At the HSE06 hybrid DFT level, a V_O-Nb_Zr pair in monoclinic ZrO2 (lowest-energy structure taken separately for each charge) (remark: the supercell may bias an open shell's anisotropy; not checked against measurements) shows a minimum eigenvalue of the elastic dipole tensor P(q = -1), electron chemical potential at the VBM (positive for a defect that expands the host) of -3.7 eV, an intermediate principal component of the defect elastic dipole in charge state -1, Fermi energy at the valence-band maximum, positive for a defect that expands the host of -2.0 eV and a largest principal elastic dipole component, q = -1, Fermi level referenced to and set at the VBM (positive sign for lattice dilation) of 2.4 eV.
At the optB86b-vdW on r²SCAN geometries level, the point defect Pd_Mo in Mo3Al (Pm-3n, #223) (remark: not checked against measurements) shows a heat of solution of palladium (references: bulk Pd and bulk Mo) of 0.85 eV.
According to RPBE on r²SCAN geometries, the point defect Cd_Si in RuSi (Pm-3m, #221) (rich limits from the elemental reference phases or the onset of spontaneous vacancy formation, neglecting secondary compound phases) (remark: not checked against measurements; may not be converged with the cell's size) has a defect formation energy of dissolved Cd, Ru-rich chemical potentials, bulk Cd reference of 1.69 eV and a defect formation energy of dissolved Cd, Si-rich chemical potentials, bulk Cd reference of 2.16 eV.
At the PBE0-D3(BJ)//ωB97X-D3(BJ) level, the gas-phase protolysis Hf(N(CH3)2)4 + (CH3)2NNH2 → Hf(CH3N(CH3)NH)(N(CH3)2)3 + HN(CH3)2 (remark: the same calculation in ωB97M-V missed its lab check on transition metals' reaction enthalpies) shows an enthalpy change from reactants to products at 298 K of -33.0 kJ mol⁻¹.
At the RPBE on rescaled r²SCAN geometries level, a free-standing 0.99 nm diameter [100] nanowire of TaN (Fm-3m, #225) (32-atom Ta16N16 repeat unit) (remark: functionals differ widely on its moments) shows a highest atom-resolved magnetic moment of 0.09 μ_B, a minimum atomic magnetic moment m_min (negative when opposite to the largest moment) of 0.00 μ_B and a summed site magnetic moments Σm_i per 32-atom cell of 0.95 μ_B.
At the HSE06 ΔSCF on r²SCAN geometries level, an In atom (with a share of the trapped electrons; neighbours O at 2.07, 2.22 and 2.33 Å; nearest metal In at 3.06 Å; 4.11 Å from the defect) at interstitial H (charge -1; as a hydroxyl; nearest metals In at 2.3 Å, In at 2.4 Å, In at 2.7 Å, In at 2.9 Å and In at 2.9 Å) in amorphous indium gallium oxide with an atomic In:Ga ratio of 3:1 (remark: not checked against measurements; a learned potential made the glass; metals trap two of the electrons, and in HSE06 such forms are almost never as stable as charge +1; without the cell's charged background, about 0.2 eV higher per unit of positive charge) shows a ΔEB(In 3d) with respect to the pristine-film In average of -0.31 eV.
At the rev-vdW-DF2 level, the band of the C-C stretch of CH bonded to two C and Ru (mixed with the skeletal bend at Ru bonded to two C and 9 Ru; the 2nd highest in wavenumber of 3 such; one mode per cell) at the reacting site before the step C5H5* → C5H4* + H* (earlier: Cp is adsorbed alone) on Ru(0001) with no preadsorbed species (cell area 1.0 nm²) shows a d_avg of the bonds involved in the stretching mode of 1.465 Å.
According to HISS + one-dimensional multiphonon theory with HSE06 coupling, a F_i-V_Ga pair in GaN (total magnetic moment 1 μB for q = +1 and 2 μB for q = 0) (remark: the spin is unsure; may be a broken-symmetry spin state; the same atoms are lower as another defect; such values missed their lab check badly, and real capture can be far faster) has a hole-capture cross section of the 0 charge state at 300 K, direct multiphonon process of 8.8e-18 cm².